- indium gallium aluminum arsenide (In2Ga3AlAs6) (space group C2): DFT (LDA) enthalpy of formation -0.3 eV atom⁻¹